At the r2SCAN+rVV10 level, an unsupported 5-cation-layer HfO2 (101) slab cleaved from the tetragonal P42/nmc phase (1 oxygen per 45 Å² of each face exchanged for 2 fluorine apiece, indices for lattice parameters 3.6, 3.6 and 5.2 Å) (remark: the same calculation in HSE06 missed its lab check; it may have no barrier to the lower form; only metastable; the k-mesh can miss a band edge) shows an ionisation energy (from the bulk band edge, mean of both faces) of 8.44 eV.

According to HSE06 on r2SCAN+rVV10 geometries, a vacuum-separated ZrO2 (201) slab containing 3 cation planes and constructed from the antipolar orthorhombic structure (space group Pbca) (indices based on a 10.1 × 5.3 × 5.1 Å unit cell, bare surfaces) (remark: not checked against measurements; the film left that phase as it relaxed, and what it became depends on the search; the k-mesh can miss a band edge) has an ionisation energy (mean of both faces) of 7.52 eV, an electron affinity (mean of both faces) of 2.20 eV and a theoretical band gap (counting any surface states) of 5.33 eV.

At the r2SCAN+rVV10 level, a free-standing (001) slab of polar orthorhombic (Pca21) Hf0.5Zr0.5O2 with 6 cation layers (polar c axis, alternating Hf and Zr planes, 1×2 supercell, 3 OH⁻ adsorbed on the positive surface and 3 H⁺ on the negative surface per 53 Å² cell) (remark: not checked against measurements; sensitive to the arrangement of H; the k-mesh can miss a band edge) shows an ionisation energy (polarization's positive face) of 7.12 eV, an ionisation energy (polarization's negative face) of 6.46 eV, an electron affinity (polarization's positive face) of 2.82 eV, an electron affinity (polarization's negative face) of 2.16 eV and a theoretical band gap (counting any surface states) of 4.30 eV.